1. BaAuGa2Ge in P4mm: DFT (r2SCAN) nearest neighbours (Au–Ga) 2.63 Å, nearest neighbours (Au–Ge) 2.63 Å, nearest neighbours (Ba–Ga) 3.47 Å
2. Ag<sub>2</sub>CaSr in P4/mmm, No. 123: DFT (r2SCAN) resistivity times mean free path along worst axis 11.5 ×10⁻¹⁶ Ω m²
3. La8RuGe2 in C2/m: DFT (r2SCAN) quadrupole coupling size (Ge) 16.7 MHz, highest NQR line (Ge) 2.71 MHz
4. HfUCa<sub>2</sub>N<sub>4</sub> in P2/m, No. 10: DFT (r2SCAN) states at the Fermi level 0.27 per eV per atom
5. NbCs<sub>2</sub>Cl<sub>4</sub>F<sub>2</sub> in I4/mmm, No. 139: r2SCAN+rVV10 hole mass (in the ab plane) 32 m_e, hole mass (along c) 30 m_e
6. Li3CrCl6 in R-3: r2SCAN+U net magnetic moment 0.30 μB per atom
7. ZrIrZn in Cmcm: DFT (r2SCAN) elastic constant (C44) 73.0 GPa, elastic constant (C55) 105 GPa, elastic constant (C66) 67.9 GPa
8. Cu<sub>2</sub>CaBaSi<sub>2</sub> in P-3m1, No. 164: DFT (r2SCAN) electrons per atom (filled shells, Ba 5p) 6.0, band centre from the Fermi level (filled shells, Ba 5p) -13.38 eV, electrons per atom (filled shells, Cu 3d) 9.7, band centre from the Fermi level (filled shells, Cu 3d) -3.09 eV, electrons per atom (filled shells, Si 3p) 3.8, band centre from the Fermi level (filled shells, Si 3p) -1.85 eV
9. Sc<sub>4</sub>CO<sub>3</sub> in Pm-3m, No. 221: DFT (r2SCAN) mean Bader charge (Sc) 1.73 e, mean Bader charge (C) -2.27 e, mean Bader charge (O) -1.55 e
10. C<sub>7</sub>H<sub>20</sub>ClO<sub>2</sub>PSi<sub>2</sub> in P-1, No. 2: hybrid DFT (HSE06) calculated band gap 7.13 eV
11. Ni<sub>3</sub>MgCa<sub>2</sub>As<sub>4</sub> in P-4m2, No. 115: DFT (r2SCAN) bulk modulus 91 GPa
12. Cr2CoRh in Pmmm: DFT (r2SCAN) field gradient Vzz (Cr) 0.89 ×10²¹ V/m², field gradient's asymmetry (Cr) 0.61, quadrupole coupling size (Cr) 3.22 MHz, highest NQR line (Cr) 1.70 MHz, field gradient Vzz (Co) -4.18 ×10²¹ V/m², field gradient's asymmetry (Co) 0.55
13. AgHf in P4/nmm, No. 129: DFT (r2SCAN) mean Bader charge (Hf) 0.85 e, mean Bader charge (Ag) -0.76 e
14. Pd<sub>4</sub>LaS<sub>2</sub> in P4<sub>2</sub>/mnm, No. 136: DFT (r2SCAN) states at the Fermi level 0.46 per eV per atom
15. CaCm<sub>2</sub>Te<sub>4</sub> in P2/m, No. 10: hybrid DFT (HSE06) calculated least direct gap 1.29 eV, calculated band gap with spin-orbit coupling 0.98 eV
16. RhSrAs<sub>2</sub> in Imm2, No. 44: DFT (r2SCAN) unscreened plasma energy of free electrons 3.04 eV, least unscreened plasma energy over polarisations 1.33 eV, lowest plasmon 15.00 eV, sunlight absorbed by an opaque piece 57 %, daylight through a 10 nm film 30 %, width of hyperbolic range 0.12 eV